Relaxed structures from a DFT study of these cases:
- bis(ethylcyclopentadienyl)ruthenium adsorbed on Co(0001), with a full layer of H in fcc hollows
- the reaction Ru(EtCp)2 → C14H17Ru* + H* (by C-H scission; Ru(EtCp)2 = bis(ethylcyclopentadienyl)ruthenium) on Co(0001), with a full layer of H in fcc hollows
- the reaction Ru(EtCp)2 → Ru(EtCp)* + EtCp* (Ru(EtCp)2 = bis(ethylcyclopentadienyl)ruthenium) on Co(0001), with a full layer of H in fcc hollows

They can include metastable forms and reference structures, such as a clean host or a free molecule. Learned potentials proposed many of the starting structures, and made any amorphous part.

A slab (C14Co64H34Ru, net moment 113.7 μB), relaxed in r2SCAN+rVV10 with the first 32 atoms held:
113
Lattice="9.8533 0 0 -4.9267 8.5332 0 0 0 30" pbc="T T F"
Co 0 1.422 6
Co 2.463 1.422 6
Co 4.927 1.422 6
Co 7.39 1.422 6
Co -1.232 3.556 6
Co 1.232 3.556 6
Co 3.695 3.556 6
Co 6.158 3.556 6
Co -2.463 5.689 6
Co 0 5.689 6
Co 2.463 5.689 6
Co 4.927 5.689 6
Co -3.695 7.822 6
Co -1.232 7.822 6
Co 1.232 7.822 6
Co 3.695 7.822 6
Co 1.232 0.711 8.001
Co 3.695 0.711 8.001
Co 6.158 0.711 8.001
Co 8.622 0.711 8.001
Co 0 2.844 8.001
Co 2.463 2.844 8.001
Co 4.927 2.844 8.001
Co 7.39 2.844 8.001
Co -1.232 4.978 8.001
Co 1.232 4.978 8.001
Co 3.695 4.978 8.001
Co 6.158 4.978 8.001
Co -2.463 7.111 8.001
Co 0 7.111 8.001
Co 2.463 7.111 8.001
Co 4.927 7.111 8.001
Co -0.005 1.425 10.056
Co 2.459 1.424 10.053
Co 4.924 1.424 10.055
Co 7.386 1.425 10.058
Co -1.237 3.557 10.056
Co 1.226 3.558 10.054
Co 3.692 3.559 10.054
Co 6.156 3.557 10.056
Co -2.467 5.691 10.053
Co -0.004 5.691 10.054
Co 2.459 5.692 10.056
Co 4.923 5.691 10.055
Co -3.7 7.824 10.054
Co -1.235 7.824 10.053
Co 1.229 7.825 10.057
Co 3.69 7.825 10.058
Co 1.23 0.704 12.032
Co 3.693 0.706 12.033
Co 6.156 0.712 12.042
Co 8.619 0.712 12.044
Co -0.008 2.849 12.032
Co 4.928 2.847 12.028
Co 7.389 2.848 12.042
Co 2.464 2.852 12.021
Co -1.234 4.971 12.034
Co 1.231 4.975 12.036
Co 3.691 4.98 12.04
Co 6.159 4.976 12.032
Co -2.467 7.118 12.023
Co 0.002 7.116 12.027
Co 2.464 7.114 12.04
Co 4.92 7.113 12.035
H 1.224 2.132 12.929
H 3.701 2.13 12.94
H -1.228 6.395 12.933
H 6.154 6.399 12.944
H 2.466 0.006 12.968
H 4.924 0 12.966
H 7.387 0.001 12.975
H -1.23 2.133 12.97
H 6.158 2.134 12.964
H -2.462 4.271 12.975
H 0.001 4.267 12.968
H 2.465 4.267 12.968
H 4.926 4.268 12.954
H 1.233 6.398 12.955
H 3.697 6.398 12.971
H -4.924 8.532 12.968
H 2.381 2.226 14.759
H -2.286 6.891 14.821
H 4.937 1.326 15.229
H -0.185 5.729 15.225
H 4.968 7.401 15.311
H 5.008 3.837 15.413
H 0.185 7.431 15.505
H 6.589 3.119 15.736
C 2.355 2.155 15.834
C -2.742 6.962 15.796
C 0.201 6.438 15.961
C 5.562 3.197 16.104
C -4.12 7.233 16.055
C 4.908 1.816 16.208
H 1.24 6.168 16.161
H 0.192 2.49 16.309
C 3.49 1.905 16.67
C 1.198 2.299 16.656
Ru 2.013 0.294 16.936
H 5.48 1.181 16.893
C -2.06 6.796 17.041
H 5.583 3.701 17.073
C -0.628 6.401 17.238
C 5.551 7.238 17.471
H -0.604 5.383 17.647
C 3.019 1.898 18.021
C 1.609 2.138 18.015
H -0.179 7.042 18.002
H 4.621 7.411 17.991
C -3.034 6.978 18.077
H 3.631 1.739 18.897
H 0.968 2.188 18.883
H -2.839 6.912 19.137

A slab (C14Co64H34Ru, net moment 113.7 μB), relaxed in r2SCAN+rVV10 with the first 32 atoms held:
113
Lattice="9.8533 0 0 -4.9267 8.5332 0 0 0 30" pbc="T T F"
Co 0 1.422 6
Co 2.463 1.422 6
Co 4.927 1.422 6
Co 7.39 1.422 6
Co -1.232 3.556 6
Co 1.232 3.556 6
Co 3.695 3.556 6
Co 6.158 3.556 6
Co -2.463 5.689 6
Co 0 5.689 6
Co 2.463 5.689 6
Co 4.927 5.689 6
Co -3.695 7.822 6
Co -1.232 7.822 6
Co 1.232 7.822 6
Co 3.695 7.822 6
Co 1.232 0.711 8.001
Co 3.695 0.711 8.001
Co 6.158 0.711 8.001
Co 8.622 0.711 8.001
Co 0 2.844 8.001
Co 2.463 2.844 8.001
Co 4.927 2.844 8.001
Co 7.39 2.844 8.001
Co -1.232 4.978 8.001
Co 1.232 4.978 8.001
Co 3.695 4.978 8.001
Co 6.158 4.978 8.001
Co -2.463 7.111 8.001
Co 0 7.111 8.001
Co 2.463 7.111 8.001
Co 4.927 7.111 8.001
Co -0.005 1.426 10.054
Co 2.458 1.426 10.055
Co 4.921 1.425 10.054
Co 7.384 1.424 10.053
Co -1.237 3.56 10.054
Co 1.226 3.56 10.057
Co 3.689 3.559 10.054
Co 6.153 3.558 10.053
Co -2.468 5.692 10.055
Co -0.004 5.692 10.058
Co 2.458 5.691 10.058
Co 4.921 5.691 10.054
Co -3.699 7.824 10.054
Co -1.236 7.824 10.057
Co 1.227 7.824 10.057
Co 3.689 7.824 10.055
Co 1.232 0.71 12.032
Co 3.689 0.71 12.032
Co 6.155 0.711 12.032
Co 8.616 0.714 12.032
Co -0.006 2.85 12.034
Co 7.389 2.843 12.024
Co 2.459 2.85 12.031
Co 4.923 2.851 12.03
Co -1.23 4.982 12.037
Co 1.228 4.979 12.044
Co 3.693 4.977 12.04
Co 6.152 4.978 12.029
Co -2.464 7.115 12.04
Co -0.003 7.111 12.039
Co 2.46 7.113 12.039
Co 4.924 7.111 12.027
H 1.232 2.135 12.949
H 3.696 2.136 12.945
H 6.152 2.132 12.945
H -2.463 4.272 12.943
H 4.924 8.53 12.948
H 2.459 0.001 12.972
H 4.925 0.001 12.957
H 7.389 0.003 12.962
H 8.621 2.133 12.961
H -0.003 4.265 12.973
H 2.464 4.267 12.971
H 4.929 4.265 12.97
H -3.692 6.398 12.952
H -1.234 6.401 12.973
H 1.233 6.402 12.972
H 3.696 6.399 12.96
H 0.214 1.327 14.859
H 6.917 3.197 14.87
H 5.967 0.636 15.142
H 3.386 7.765 15.179
H 5.653 6.662 15.345
H 3.884 2.066 15.352
H 3.518 0.346 15.523
H 4.351 5.493 15.592
C 0.178 1.277 15.937
C 6.89 3.123 15.947
C 4.049 1.186 15.979
C 4.83 6.384 16.008
C 5.544 0.891 16.12
C 3.834 7.536 16.152
H 1.272 3.13 16.561
H -1.901 4.982 16.603
C 9.403 0.237 16.697
C 6.295 2.051 16.688
H 5.689 0.015 16.758
C 0.736 2.234 16.837
H 3.013 7.234 16.81
C 7.44 4.068 16.864
H 3.593 1.382 16.952
H 5.259 6.112 16.975
Ru 8.43 2.142 17.141
C -0.26 0.561 18.08
C 6.476 2.354 18.077
C 0.467 1.788 18.168
C 7.181 3.593 18.186
H 6.136 1.743 18.9
H 4.313 8.505 18.914
H 0.761 2.29 19.077
H 7.468 4.082 19.104

A slab (C14Co64H34Ru, net moment 113.7 μB), relaxed in r2SCAN+rVV10 with the first 32 atoms held:
113
Lattice="9.8533 0 0 -4.9267 8.5332 0 0 0 30" pbc="T T F"
Co 0 1.422 6
Co 2.463 1.422 6
Co 4.927 1.422 6
Co 7.39 1.422 6
Co -1.232 3.556 6
Co 1.232 3.556 6
Co 3.695 3.556 6
Co 6.158 3.556 6
Co -2.463 5.689 6
Co 0 5.689 6
Co 2.463 5.689 6
Co 4.927 5.689 6
Co -3.695 7.822 6
Co -1.232 7.822 6
Co 1.232 7.822 6
Co 3.695 7.822 6
Co 1.232 0.711 8.001
Co 3.695 0.711 8.001
Co 6.158 0.711 8.001
Co 8.622 0.711 8.001
Co 0 2.844 8.001
Co 2.463 2.844 8.001
Co 4.927 2.844 8.001
Co 7.39 2.844 8.001
Co -1.232 4.978 8.001
Co 1.232 4.978 8.001
Co 3.695 4.978 8.001
Co 6.158 4.978 8.001
Co -2.463 7.111 8.001
Co 0 7.111 8.001
Co 2.463 7.111 8.001
Co 4.927 7.111 8.001
Co -0.005 1.427 10.055
Co 2.459 1.427 10.057
Co 4.922 1.426 10.055
Co 7.385 1.425 10.054
Co -1.236 3.559 10.056
Co 1.227 3.559 10.059
Co 3.69 3.558 10.057
Co 6.152 3.558 10.055
Co -2.468 5.691 10.053
Co -0.004 5.691 10.057
Co 2.458 5.691 10.057
Co 4.92 5.692 10.054
Co -3.7 7.826 10.053
Co -1.236 7.826 10.054
Co 1.227 7.825 10.055
Co 3.689 7.825 10.053
Co 1.228 0.717 12.033
Co 3.693 0.716 12.031
Co 6.155 0.715 12.035
Co 8.619 0.711 12.026
Co 0 2.849 12.041
Co 2.46 2.845 12.042
Co 4.926 2.843 12.041
Co 7.384 2.844 12.029
Co -1.23 4.981 12.039
Co 1.227 4.978 12.04
Co 3.693 4.979 12.037
Co 6.153 4.978 12.025
Co -2.462 7.111 12.028
Co -0.004 7.112 12.033
Co 2.463 7.111 12.034
Co 4.922 7.113 12.027
H 2.466 0.005 12.946
H -2.465 4.269 12.945
H 6.156 6.399 12.942
H 4.925 0.004 12.954
H -1.231 2.139 12.95
H 1.228 2.131 12.974
H 3.696 2.132 12.969
H 6.16 2.131 12.971
H -0.003 4.267 12.977
H 2.464 4.27 12.969
H 4.927 4.262 12.96
H -1.235 6.399 12.968
H 1.234 6.401 12.958
H 3.701 6.4 12.961
H -4.921 8.528 12.953
H 2.457 8.53 12.955
H 8.62 0.768 14.833
H -2.981 7.479 14.841
H 2.728 6.752 15.147
H 5.166 5.365 15.162
H 0.655 8.183 15.35
H -2.391 4.31 15.387
H 6.17 3.119 15.576
H 0.281 6.471 15.581
C 8.598 0.712 15.911
C -3.02 7.438 15.92
C 6.621 4.012 16.019
C 0.824 7.321 16.002
C 5.603 5.148 16.142
C 2.319 7.021 16.127
H 2.978 0.774 16.531
H -0.197 2.586 16.531
C -3.634 6.395 16.686
C 3.08 8.186 16.673
C -0.704 1.674 16.81
H 4.777 4.835 16.789
H 2.468 6.152 16.775
C -2.475 8.408 16.814
H 7.022 3.735 16.996
H 0.385 7.551 16.975
Ru -4.633 8.292 17.113
C 8.898 1.22 18.141
C -3.453 6.731 18.067
C -2.742 7.969 18.147
C 3.27 8.511 18.055
H 6.053 6.143 18.904
H 2.935 7.912 18.89
H -0.665 1.725 19.049
H -2.458 8.481 19.053

A slab (C14Co64H34Ru, net moment 113.7 μB), relaxed in r2SCAN+rVV10 with the first 32 atoms held:
113
Lattice="9.8533 0 0 -4.9267 8.5332 0 0 0 30" pbc="T T F"
Co 0 1.422 6
Co 2.463 1.422 6
Co 4.927 1.422 6
Co 7.39 1.422 6
Co -1.232 3.556 6
Co 1.232 3.556 6
Co 3.695 3.556 6
Co 6.158 3.556 6
Co -2.463 5.689 6
Co 0 5.689 6
Co 2.463 5.689 6
Co 4.927 5.689 6
Co -3.695 7.822 6
Co -1.232 7.822 6
Co 1.232 7.822 6
Co 3.695 7.822 6
Co 1.232 0.711 8.001
Co 3.695 0.711 8.001
Co 6.158 0.711 8.001
Co 8.622 0.711 8.001
Co 0 2.844 8.001
Co 2.463 2.844 8.001
Co 4.927 2.844 8.001
Co 7.39 2.844 8.001
Co -1.232 4.978 8.001
Co 1.232 4.978 8.001
Co 3.695 4.978 8.001
Co 6.158 4.978 8.001
Co -2.463 7.111 8.001
Co 0 7.111 8.001
Co 2.463 7.111 8.001
Co 4.927 7.111 8.001
Co -0.005 1.424 10.055
Co 2.458 1.425 10.054
Co 4.924 1.426 10.054
Co 7.388 1.424 10.055
Co -1.235 3.558 10.052
Co 1.228 3.558 10.053
Co 3.691 3.559 10.056
Co 6.154 3.558 10.055
Co -2.469 5.691 10.054
Co -0.003 5.692 10.052
Co 2.461 5.693 10.057
Co 4.923 5.693 10.059
Co -3.7 7.825 10.056
Co -1.236 7.824 10.053
Co 1.229 7.824 10.055
Co 3.692 7.825 10.058
Co 1.223 0.716 12.031
Co 3.696 0.719 12.023
Co 6.159 0.714 12.026
Co 8.621 0.716 12.042
Co -0.003 2.838 12.032
Co 2.463 2.842 12.037
Co 4.922 2.847 12.04
Co 7.392 2.843 12.032
Co -1.235 4.987 12.023
Co 1.235 4.984 12.025
Co 3.696 4.981 12.039
Co 6.153 4.981 12.036
Co -2.464 7.104 12.033
Co -0.003 7.107 12.035
Co 2.461 7.111 12.041
Co 4.925 7.112 12.046
H 2.455 0 12.928
H 0.007 4.261 12.929
H 7.386 4.265 12.944
H 0.007 8.531 12.942
H 0.003 0 12.973
H 7.39 0.002 12.96
H -1.231 2.138 12.976
H 1.232 2.134 12.966
H 3.696 2.134 12.971
H 6.159 2.136 12.953
H 2.465 4.265 12.954
H 4.929 4.265 12.971
H -3.692 6.399 12.97
H -1.229 6.406 12.973
H 1.229 6.4 12.965
H 3.694 6.4 12.976
H -0.987 4.652 14.821
H -1.337 8.521 14.763
H 1.145 3.525 15.218
H 1.236 7.659 15.158
H 6.262 5.131 15.323
H 6.242 1.636 15.402
H 1.485 5.232 15.509
H 7.828 0.903 15.653
C -1.44 4.716 15.798
C -1.333 8.448 15.84
C 1.517 4.236 15.959
C 6.815 0.976 16.058
C -2.82 4.973 16.063
C 1.233 8.127 16.148
H 2.56 3.984 16.159
H 1.441 0.224 16.372
C -0.175 8.206 16.645
C 2.457 0.043 16.692
H 1.82 7.478 16.805
Ru -1.627 6.579 16.941
H 6.87 1.455 17.038
C -0.752 4.558 17.041
C 0.685 4.179 17.234
C 6.857 4.975 17.48
H 0.72 3.157 17.634
H 1.127 4.817 18.005
H 5.927 5.137 18.004
C -0.61 8.188 18.008
C -2.022 8.413 18.039
C -1.723 4.728 18.08
H 0.027 8.031 18.867
H -2.64 8.453 18.924
H -1.523 4.666 19.14

A slab (C14Co64H34Ru, net moment 113.8 μB), relaxed in r2SCAN+rVV10 with the first 32 atoms held:
113
Lattice="9.8533 0 0 -4.9267 8.5332 0 0 0 30" pbc="T T F"
Co 0 1.422 6
Co 2.463 1.422 6
Co 4.927 1.422 6
Co 7.39 1.422 6
Co -1.232 3.556 6
Co 1.232 3.556 6
Co 3.695 3.556 6
Co 6.158 3.556 6
Co -2.463 5.689 6
Co 0 5.689 6
Co 2.463 5.689 6
Co 4.927 5.689 6
Co -3.695 7.822 6
Co -1.232 7.822 6
Co 1.232 7.822 6
Co 3.695 7.822 6
Co 1.232 0.711 8.001
Co 3.695 0.711 8.001
Co 6.158 0.711 8.001
Co 8.622 0.711 8.001
Co 0 2.844 8.001
Co 2.463 2.844 8.001
Co 4.927 2.844 8.001
Co 7.39 2.844 8.001
Co -1.232 4.978 8.001
Co 1.232 4.978 8.001
Co 3.695 4.978 8.001
Co 6.158 4.978 8.001
Co -2.463 7.111 8.001
Co 0 7.111 8.001
Co 2.463 7.111 8.001
Co 4.927 7.111 8.001
Co 2.457 1.432 10.047
Co -3.705 7.823 10.041
Co -1.23 7.824 10.041
Co -0.01 1.432 10.054
Co 4.93 1.431 10.057
Co 7.385 1.425 10.064
Co -1.236 3.558 10.069
Co 1.23 3.559 10.07
Co 3.689 3.554 10.069
Co 6.151 3.556 10.069
Co -2.467 5.679 10.052
Co -0.004 5.691 10.065
Co 2.459 5.688 10.054
Co 4.92 5.695 10.062
Co 1.224 7.826 10.057
Co 3.693 7.822 10.058
Co 1.239 0.706 11.988
Co 3.676 0.708 11.978
Co 6.155 0.717 12.045
Co 8.625 0.707 12.029
Co 3.695 4.964 12.036
Co 6.148 4.969 12.037
Co -2.458 7.132 11.967
Co 2.449 7.113 12.014
Co 2.46 2.823 12.074
Co 4.924 2.843 12.068
Co 7.381 2.845 12.054
Co 0.005 2.852 12.052
Co -1.228 4.98 12.054
Co 1.229 4.98 12.053
Co -0.017 7.119 12.055
Co 4.946 7.132 12.06
H -3.69 6.436 12.934
H 3.705 6.399 12.916
H -1.231 2.135 12.955
H 1.254 2.105 12.993
H 3.669 2.103 12.992
H 6.161 2.123 13.005
H -2.463 4.268 12.979
H 0.005 4.27 12.999
H 2.463 4.26 12.982
H 4.92 4.273 12.999
H -1.239 6.438 12.976
H 1.229 6.411 12.979
H -4.892 8.516 12.99
H -0.027 8.528 12.95
H 2.462 8.529 12.951
H -2.773 5.77 14.6
H 3.002 7.31 14.552
H -2.26 8.472 14.777
H -0.387 1.121 14.951
H 5.082 6.703 14.988
H -0.1 7.315 15.267
H 4.987 0.524 15.422
H 7.918 1.656 15.505
C 3.169 7.287 15.62
C -2.918 5.914 15.662
C -1.941 8.328 15.816
C 8.863 1.223 15.857
C -0.417 8.177 15.859
H 2.552 5.21 16.15
H -0.091 3.115 16.341
H 6.112 3.94 16.294
H 2.677 0.684 16.373
C -2.611 7.12 16.38
C 3.646 8.396 16.397
C 2.92 6.173 16.472
C 6.43 4.935 16.563
Ru 5.067 6.678 16.604
C -0.314 2.168 16.837
H -0.058 8.047 16.885
H 0.628 1.749 17.202
H -0.949 2.383 17.701
C -2.931 6.861 17.748
C 3.244 6.58 17.797
C 3.693 7.942 17.75
C 6.426 5.522 17.863
H -2.824 7.569 18.557
H 4.027 8.525 18.595
H 3.181 5.964 18.682
H 6.086 5.046 18.77

A slab (C14Co64H34Ru, net moment 113.7 μB), relaxed in r2SCAN+rVV10 with the first 32 atoms held:
113
Lattice="9.8533 0 0 -4.9267 8.5332 0 0 0 30" pbc="T T F"
Co 0 1.422 6
Co 2.463 1.422 6
Co 4.927 1.422 6
Co 7.39 1.422 6
Co -1.232 3.556 6
Co 1.232 3.556 6
Co 3.695 3.556 6
Co 6.158 3.556 6
Co -2.463 5.689 6
Co 0 5.689 6
Co 2.463 5.689 6
Co 4.927 5.689 6
Co -3.695 7.822 6
Co -1.232 7.822 6
Co 1.232 7.822 6
Co 3.695 7.822 6
Co 1.232 0.711 8.001
Co 3.695 0.711 8.001
Co 6.158 0.711 8.001
Co 8.622 0.711 8.001
Co 0 2.844 8.001
Co 2.463 2.844 8.001
Co 4.927 2.844 8.001
Co 7.39 2.844 8.001
Co -1.232 4.978 8.001
Co 1.232 4.978 8.001
Co 3.695 4.978 8.001
Co 6.158 4.978 8.001
Co -2.463 7.111 8.001
Co 0 7.111 8.001
Co 2.463 7.111 8.001
Co 4.927 7.111 8.001
Co -0.004 1.425 10.054
Co 2.46 1.425 10.054
Co 4.923 1.425 10.053
Co 7.387 1.426 10.055
Co -1.236 3.557 10.055
Co 1.228 3.558 10.055
Co 3.692 3.559 10.056
Co 6.155 3.558 10.057
Co -2.468 5.69 10.056
Co -0.004 5.69 10.054
Co 2.46 5.691 10.057
Co 4.923 5.69 10.06
Co -3.7 7.824 10.054
Co -1.236 7.824 10.053
Co 1.229 7.824 10.053
Co 3.692 7.824 10.056
Co 1.233 0.712 12.025
Co 3.691 0.713 12.029
Co 6.157 0.715 12.025
Co 8.619 0.717 12.03
Co -0.004 2.844 12.035
Co 2.464 2.845 12.033
Co 4.926 2.845 12.036
Co 7.392 2.845 12.041
Co -1.236 4.976 12.03
Co 1.23 4.982 12.035
Co 3.694 4.98 12.039
Co 6.157 4.98 12.043
Co -2.47 7.112 12.033
Co 0.003 7.109 12.026
Co 2.461 7.108 12.039
Co 4.924 7.107 12.039
H 4.927 0.003 12.94
H -1.234 6.395 12.943
H 2.461 8.532 12.948
H 4.923 8.529 12.947
H -1.228 2.133 12.972
H 1.232 2.139 12.953
H 3.698 2.128 12.96
H 6.163 2.133 12.96
H -2.461 4.265 12.971
H -0.002 4.267 12.952
H 2.464 4.264 12.958
H 4.926 4.263 12.969
H -3.694 6.404 12.975
H 1.233 6.403 12.971
H 3.694 6.402 12.974
H -2.455 8.53 12.958
H 1.127 0.635 14.834
H -0.584 7.414 14.838
H 2.822 2.766 15.134
H 5.26 1.442 15.194
H 0.521 3.802 15.35
H 7.357 0.031 15.38
H 1.8 5.007 15.537
H 7.701 1.747 15.62
C 1.166 0.687 15.912
C -0.572 7.457 15.917
C 7.174 0.885 16.038
C 1.357 4.112 15.983
C 2.384 2.986 16.114
C 5.675 1.162 16.169
H -1.621 5.567 16.506
H 5.029 7.352 16.541
C 1.777 1.739 16.668
C -0.001 8.514 16.696
H 5.516 2.019 16.831
H 3.207 3.31 16.758
C -1.125 6.48 16.799
C -4.301 8.256 16.815
H 7.619 0.657 17.008
H 0.95 4.39 16.957
Ru -2.142 8.384 17.112
C 0.891 0.175 18.144
C 1.598 1.415 18.052
C -0.892 6.922 18.137
C -0.201 8.172 18.073
H 5.046 0.232 18.917
H 1.942 2.013 18.884
H -1.187 6.405 19.037
H -4.318 8.204 19.055

A slab (C14Co64H34Ru, net moment 114.6 μB), relaxed in r2SCAN+rVV10 with the first 32 atoms held:
113
Lattice="9.8533 0 0 -4.9267 8.5332 0 0 0 30" pbc="T T F"
Co 0 1.422 6
Co 2.463 1.422 6
Co 4.927 1.422 6
Co 7.39 1.422 6
Co -1.232 3.555 6
Co 1.232 3.555 6
Co 3.695 3.555 6
Co 6.158 3.555 6
Co -2.463 5.689 6
Co 0 5.689 6
Co 2.463 5.689 6
Co 4.927 5.689 6
Co -3.695 7.822 6
Co -1.232 7.822 6
Co 1.232 7.822 6
Co 3.695 7.822 6
Co 1.232 0.711 8.001
Co 3.695 0.711 8.001
Co 6.158 0.711 8.001
Co 8.622 0.711 8.001
Co 0 2.844 8.001
Co 2.463 2.844 8.001
Co 4.927 2.844 8.001
Co 7.39 2.844 8.001
Co -1.232 4.978 8.001
Co 1.232 4.978 8.001
Co 3.695 4.978 8.001
Co 6.158 4.978 8.001
Co -2.463 7.111 8.001
Co 0 7.111 8.001
Co 2.463 7.111 8.001
Co 4.927 7.111 8.001
Co -0.001 1.423 10.049
Co 2.461 1.423 10.047
Co -1.237 7.823 10.05
Co 3.695 7.824 10.049
Co 4.923 1.425 10.062
Co 7.389 1.426 10.064
Co -1.241 3.553 10.06
Co 1.227 3.551 10.055
Co 3.698 3.555 10.057
Co 6.157 3.558 10.069
Co -2.466 5.692 10.053
Co -0.008 5.689 10.052
Co 2.464 5.691 10.052
Co 4.925 5.691 10.052
Co -3.696 7.823 10.074
Co 1.229 7.829 10.051
Co 1.23 0.714 12.039
Co 3.683 0.707 12.023
Co 6.157 0.714 12.036
Co 8.618 0.716 12.02
Co -0.008 2.86 12.031
Co 2.465 2.859 12.02
Co -1.223 4.968 12.032
Co 1.229 4.976 12.039
Co 3.686 4.97 12.028
Co 6.157 4.981 12.028
Co 0.009 7.102 12.01
Co 2.453 7.106 12.017
Co 4.923 7.111 12.04
Co 4.928 2.845 12.051
Co 7.387 2.843 12.06
Co -2.467 7.115 12.058
H 3.693 2.14 12.947
H 1.227 2.165 12.931
H -1.197 6.38 12.94
H 3.662 6.382 12.941
H 0.001 8.511 12.927
H 2.462 8.513 12.942
H -1.218 2.143 12.969
H 6.154 2.128 12.98
H -2.448 4.27 12.967
H 0.006 4.265 12.983
H 2.464 4.272 12.967
H 4.909 4.269 12.962
H 1.237 6.402 12.951
H 2.527 0.002 13.32
H 9.818 0.015 13.252
H -3.685 6.389 13.284
Ru -3.709 7.852 14.216
H 6.038 0.475 14.822
H 2.612 2.554 15.016
H 0.584 6.422 15.24
H 0.103 2.35 15.389
H 7.179 2.587 15.382
H 5.455 2.916 15.473
C 5.915 0 15.783
H 4.863 5.88 15.943
H 3.802 8.346 15.899
C 2.137 2.8 15.968
C 6.384 2.933 16.048
H 1.957 3.877 15.984
C 5.417 6.806 16.003
C 0.713 7.176 16.006
C 4.857 8.115 15.978
C 0.996 0.543 16.06
C 0.835 2.029 16.139
H -2.286 6.142 16.12
C -3.011 6.941 16.092
C -2.707 8.333 16.124
H 3.218 0.212 16.163
H 6.599 3.969 16.313
H 2.844 2.564 16.768
C 5.992 0.631 17.025
H 0.39 2.271 17.113
C 6.278 2.064 17.294
C 0.614 6.954 17.436
H 7.208 2.131 17.878
H 0.409 6.005 17.909
H 5.506 2.459 17.968
C 0.826 8.151 18.056
H 0.824 8.343 19.12

A slab (C14Co64H34Ru, net moment 114.6 μB), relaxed in r2SCAN+rVV10 with the first 32 atoms held:
113
Lattice="9.8533 0 0 -4.9267 8.5332 0 0 0 30" pbc="T T F"
Co 0 1.422 6
Co 2.463 1.422 6
Co 4.927 1.422 6
Co 7.39 1.422 6
Co -1.232 3.556 6
Co 1.232 3.556 6
Co 3.695 3.556 6
Co 6.158 3.556 6
Co -2.463 5.689 6
Co 0 5.689 6
Co 2.463 5.689 6
Co 4.927 5.689 6
Co -3.695 7.822 6
Co -1.232 7.822 6
Co 1.232 7.822 6
Co 3.695 7.822 6
Co 1.232 0.711 8.001
Co 3.695 0.711 8.001
Co 6.158 0.711 8.001
Co 8.622 0.711 8.001
Co 0 2.844 8.001
Co 2.463 2.844 8.001
Co 4.927 2.844 8.001
Co 7.39 2.844 8.001
Co -1.232 4.978 8.001
Co 1.232 4.978 8.001
Co 3.695 4.978 8.001
Co 6.158 4.978 8.001
Co -2.463 7.111 8.001
Co 0 7.111 8.001
Co 2.463 7.111 8.001
Co 4.927 7.111 8.001
Co -0.002 1.423 10.048
Co 2.462 1.423 10.047
Co 4.923 1.425 10.064
Co 7.387 1.426 10.065
Co -1.242 3.553 10.058
Co 1.226 3.551 10.054
Co 3.697 3.555 10.058
Co 6.155 3.558 10.069
Co -2.466 5.693 10.053
Co -0.009 5.689 10.051
Co 2.463 5.692 10.054
Co 4.924 5.692 10.053
Co -3.695 7.822 10.072
Co -1.237 7.824 10.051
Co 1.229 7.83 10.052
Co 3.695 7.824 10.051
Co 1.227 0.717 12.028
Co 3.678 0.705 12.03
Co 6.158 0.713 12.041
Co 8.611 0.717 12.019
Co -0.01 2.86 12.031
Co 2.465 2.858 12.017
Co -1.223 4.967 12.03
Co 1.228 4.975 12.037
Co 3.688 4.971 12.03
Co 6.155 4.982 12.028
Co 0.01 7.098 12.006
Co 2.453 7.109 12.024
Co 4.923 7.111 12.037
Co 4.926 2.846 12.054
Co 7.386 2.844 12.055
Co -2.469 7.115 12.063
H 3.692 2.139 12.95
H 1.225 2.163 12.928
H -1.197 6.374 12.937
H 3.664 6.383 12.943
H -0.001 8.509 12.923
H -1.222 2.144 12.968
H 6.153 2.134 12.978
H -2.449 4.271 12.963
H 0.005 4.264 12.983
H 2.464 4.274 12.961
H 4.911 4.27 12.968
H 1.237 6.398 12.95
H 2.46 8.514 12.958
H 9.825 0.012 13.226
H -3.684 6.402 13.292
H -2.359 8.511 13.342
Ru -3.705 7.875 14.212
H 5.465 0.683 14.958
H 2.6 2.55 14.996
H 0.422 6.556 15.201
H 0.058 2.39 15.276
H 7.119 2.774 15.274
C 5.822 0.107 15.798
H 5.442 2.973 15.769
H 1.891 3.93 15.833
H 3.746 8.4 15.789
C 2.074 2.856 15.904
H 4.803 5.938 15.934
C 0.841 7.242 15.926
C 4.796 8.172 15.919
C 0.93 0.603 16.021
C 5.355 6.865 15.992
C 0.767 2.09 16.056
C 6.475 3.01 16.125
C -3.077 7.003 16.13
C -2.776 8.396 16.145
H 3.146 0.278 16.216
H -2.356 6.203 16.202
H 6.685 4.034 16.435
H 2.738 2.679 16.753
C 6.425 0.616 16.949
H 0.294 2.361 17.01
C 1.434 6.87 17.194
C 6.705 2.038 17.274
H 7.74 2.118 17.634
H 1.537 5.861 17.566
C 1.83 8.016 17.818
H 6.094 2.328 18.141
H 2.318 8.101 18.78
